Calculated properties

r2SCAN gives Li2CuSi (F-43m) a rigidity modulus of 54.8 GPa and a modulus of elasticity in tension of 132 GPa.
r2SCAN gives NaLuF4 (P-3) a rigidity modulus of 47 GPa and a modulus of elasticity in tension of 119 GPa.
r2SCAN gives Ca10Se3F16 (Pmm2) a rigidity modulus of 34 GPa and a modulus of elasticity in tension of 88 GPa.
r2SCAN gives Ba3Ru2O10 (Cm) a rigidity modulus of 17 GPa and a modulus of elasticity in tension of 46 GPa.
PBEsol gives ScTiOs2 (Fm-3m) a rigidity modulus of 100 GPa and a modulus of elasticity in tension of 261 GPa.
r2SCAN predicts that Cu3VTeS3 (R3m) has a rigidity modulus of 27 GPa and a modulus of elasticity in tension of 68 GPa.
r2SCAN predicts that W3NiZn2C (Fd-3m) has a rigidity modulus of 151 GPa and a modulus of elasticity in tension of 381 GPa.
r2SCAN predicts that Mg4P6N12Te (P63mc) has a rigidity modulus of 75 GPa and a modulus of elasticity in tension of 193 GPa.
r2SCAN predicts that Pt6AsTe3 (R3m) has a rigidity modulus of 27 GPa and a modulus of elasticity in tension of 71 GPa.
r2SCAN+rVV10 gives HfBeAs2 (P3m1) a rigidity modulus of 55 GPa and a modulus of elasticity in tension of 137 GPa.
r2SCAN gives YNbB4 (Pmmm) a rigidity modulus of 208 GPa and a modulus of elasticity in tension of 475 GPa.
r2SCAN predicts that WRe (P42/mmc) has a rigidity modulus of 147 GPa and a modulus of elasticity in tension of 386 GPa.
r2SCAN gives ZrPtSi (F-43m) a rigidity modulus of 70 GPa and a modulus of elasticity in tension of 183 GPa.
r2SCAN predicts that Rh4BeSi2 (Pnma) has a rigidity modulus of 101 GPa and a modulus of elasticity in tension of 265 GPa.
r2SCAN predicts that LuRuSi3 (Cmmm) has a rigidity modulus of 52 GPa and a modulus of elasticity in tension of 137 GPa.
r2SCAN+rVV10 gives TmRhTe (F-43m) a rigidity modulus of 53 GPa and a modulus of elasticity in tension of 138 GPa.
r2SCAN gives ZnAlON (Pna21) a rigidity modulus of 79 GPa and a modulus of elasticity in tension of 204 GPa.
r2SCAN+rVV10 predicts that CaSc4Se4I2 (P-3m1) has a rigidity modulus of 22 GPa and a modulus of elasticity in tension of 57 GPa.
r2SCAN predicts that LiLaTi2Te6 (Cmc21) has a rigidity modulus of 16 GPa and a modulus of elasticity in tension of 42 GPa.
LDA predicts that BaCaSn6 (P4/mmm) has a rigidity modulus of 29 GPa and a modulus of elasticity in tension of 74 GPa.
r2SCAN gives Rh4Be3Al (Im-3m) a rigidity modulus of 121 GPa and a modulus of elasticity in tension of 306 GPa.
r2SCAN+rVV10 gives TmAgGeTe3 (P3m1) a rigidity modulus of 16 GPa and a modulus of elasticity in tension of 44 GPa.
r2SCAN gives Ru4AlSi3 (Im-3m) a rigidity modulus of 128 GPa and a modulus of elasticity in tension of 332 GPa.
r2SCAN+rVV10 predicts that lizardite-1T (Mg3Si2O5(OH)4) has a rigidity modulus of 36 GPa and a modulus of elasticity in tension of 93 GPa. Experimentally, Mg3Si2O5(OH)4 (chrysotile) has a Young's modulus of 160 GPa (asbestos fibres, tensile, along fibre axis).
r2SCAN gives BeS2 (Pa-3) a rigidity modulus of 65 GPa and a modulus of elasticity in tension of 158 GPa.
PBEsol gives B5CN4 (I-4) a rigidity modulus of 295 GPa and a modulus of elasticity in tension of 695 GPa.
r2SCAN+rVV10 gives ordered Ga0.5Al0.5Sb (P-4m2) a rigidity modulus of 33 GPa and a modulus of elasticity in tension of 84 GPa.
r2SCAN gives Ba2Sr3P3H (C2/m) a rigidity modulus of 24 GPa and a modulus of elasticity in tension of 60 GPa.
r2SCAN gives CaDy3Ni6P6O2 (P4mm) a rigidity modulus of 63 GPa and a modulus of elasticity in tension of 162 GPa.
r2SCAN predicts that ScCoB2 (Cmcm) has a rigidity modulus of 153 GPa and a modulus of elasticity in tension of 370 GPa.
r2SCAN+rVV10 gives ordered Ga0.5Al0.5N (Pmn21) a rigidity modulus of 121 GPa and a modulus of elasticity in tension of 304 GPa.
r2SCAN predicts that CsTlZrTe2Se (P21/c) has a rigidity modulus of 4.9 GPa and a modulus of elasticity in tension of 13 GPa.